Formula & Symmetry & Case & Theory & Remark & Substitution energy E$_{sub}$ [eV] \\
\hline
niobium tungsten molybdenum sulfide NbW$_2$MoS$_8$ & Imm2 & bismuth replacing tungsten, 1 in every 4 substituted & PET-OMat-S (machine-learned potential) & doubtful: it includes the strain energy of another functional's geometry & 5.6 \\
NiAs-type AlP & - & oxygen replacing phosphorus, 1 in every 24 substituted & WC & doubtful: it includes the strain energy of another functional's geometry & -2.9 \\
Ti5ZnAl2 & C2/m & Cd substituting for Al, 1 in 8 & PBEsol & doubtful: it relaxed to a cell whose proportions differ from the given one's by over 8% & 1.0 \\
Pt & - & substitutional antimony, 1 in every 27 substituted & vdW-DF2 & doubtful & -0.2 \\
CaP & P-62m & Pb substituting for P (site 1 of 2), 1 in 18 & SevenNet-l3i5+D3(BJ) (machine-learned potential) & - & 2.0 \\
PtS & P42/m & C substituting for S, 1 in 16 & SevenNet-0 (machine-learned potential) & - & 3.0 \\
Ag3NO3Se & R3c & I substituting for Se, 1 in 4 & r2SCAN+rVV10 & - & 2.6 \\
Sb$_2$AsS$_2$ & C2/m & tin replacing arsenic, 1 in every 6 substituted & MACE-MPA-0+D3(BJ) (machine-learned potential) & - & 0.1 \\
Zn$_{4}$KP$_{3}$ & R$\bar{3}$m, #166 & S$_{\mathrm{P}}$ (6-fold site), substitution level 1/12 & r2SCAN+D3(BJ)-ATM & - & -0.2 \\
K$_{2}$RbI$_{3}$ & Immm, #71 & Cs$_{\mathrm{K}}$, substitution level 1/10 & HSE06 & - & -0.1 \\
lanthanum palladium bismuth antimonide La$_2$Pd$_4$BiSb$_3$ & P$\bar{4}$m2 & copper replacing palladium (site 2 of 3), 1 in every 16 substituted & PBEsol & - & 0.9 \\
Y2Al3Si2 & C2/m & Zr substituting for Y, 1 in 8 & r2SCAN+SOC & doubtful: it includes the strain energy of another functional's geometry & 0.2 \\